Computed values

Within DFT (PBE), fluorite CaF$_2$ (at 8 GPa) is found to have an orientationally averaged effective hole mass (harmonic average) of 1.816 m0.

Within PW91, rhombohedral NaNCO (R3m, no. 160) (at 5 GPa) is found to have an orientationally averaged effective hole mass (harmonic average) of 2.186 m0.

Within PBEsol+SOC, antifluorite Na$_2$Se (at 1 GPa) is found to have an orientationally averaged effective hole mass (harmonic average) of 0.697 m0.

Experiment gives BeO (P63mc) a shear modulus of 162 GPa (bromellite, 298 K), a Young's modulus of 400 GPa (ceramic, hot pressed), a C11 of 470 GPa (bromellite, 298 K) and a C12 of 126.5 GPa (bromellite, single crystal). Within DFT (PBEsol), wurtzite BeO (P6$_3$mc, no. 186) is found to have an orientationally averaged effective hole mass (harmonic average) of 1.027 m0, a G$_{Hill}$ of 154.1 GPa, an isotropic Young's modulus in the Voigt–Reuss–Hill (VRH) scheme of 373.8 GPa, an elastic stiffness c11 of 435.8 GPa and an elastic stiffness c12 of 125.5 GPa.

As measured, AlSb (F-43m) has a hole mass of 0.4 m_e (mean value). Within TPSS, wurtzite AlSb is found to have an orientationally averaged effective hole mass (harmonic average) of 0.226 m0.

Measurements on GaP (F-43m) find a hole mass of 0.5 m_e (zincblende, 300 K). Within PBE+D3(BJ), the gallium phosphide GaP is found to have an orientationally averaged effective hole mass (harmonic average) of 0.208 m0.

tetragonal potassium sodium copper oxide KNa$_2$CuO$_2$ (I4mm, no. 107) (at 8 GPa) was studied in DFT (r2SCAN) (remark: doubtful), where its orientationally averaged effective hole mass (harmonic average) equals 2.348 m0.

ilmenite CdSnO$_3$ (R$\bar{3}$, no. 148) was studied in DFT (PBEsol) (remark: doubtful), where its orientationally averaged effective hole mass (harmonic average) equals 2.489 m0.